DFT results

the aqueous equilibrium [Al(H2O)6]³⁺ + C9H6NO⁻ ⇌ [Al(C9H6NO)(H2O)4]²⁺ + 2 H2O, ligand, in any protonation state: 8-hydroxyquinolinate
functional: ωB97M-V/SMD//B3LYP-D4 with no outer waters
remark: this method missed its lab check; the method's mean absolute error on like measurements is 9.3 log units
log10 K_assoc at T = 25 °C: 24.4
standard Gibbs energy of reaction (Δ_rG°) at 25 °C: -139.1 kJ mol⁻¹

ligand-exchange equilibrium [Ga(H2O)6]³⁺ + C9H6NO⁻ ⇄ [Ga(C9H6NO)(H2O)4]²⁺ + 2 H2O in aqueous medium, ligand, in any protonation state: 8-hydroxyquinolinate
functional: r2SCAN-D4/SMD//B3LYP-D4 with 12 explicit outer waters
remark: the same calculation in ωB97M-V/SMD missed its lab check; the method's mean absolute error on like measurements is 2.9 log units
log10 K_assoc at T = 25 °C: 13.2

formation of the neutral complex [Ba(C4H4O6)(H2O)6] from [Ba(H2O)9]²⁺ and C4H4O6²⁻ with release of 3 H2O in aqueous solution, ligand, in any protonation state: L-tartrate
functional: ωB97M-V/SMD//B3LYP-D4 with no outer waters
remark: this method missed its lab check; the method's mean absolute error on like measurements is 9.3 log units
log10 K_assoc at T = 25 °C: 4.8
standard Gibbs energy of reaction (Δ_rG°) at 25 °C: -27.5 kJ mol⁻¹

reaction [Ir(H2O)6]³⁺ + C2H2N3⁻ ⇌ [Ir(C2H3N3)(OH)(H2O)4]²⁺ + H2O in aqueous solution, ligand, in any protonation state: 1,2,4-triazole
functional: ωB97M-V/C-PCM//B3LYP-D4 with no outer waters
remark: the same calculation in ωB97M-V/SMD missed its lab check
log10 K_assoc at T = 25 °C: 38.3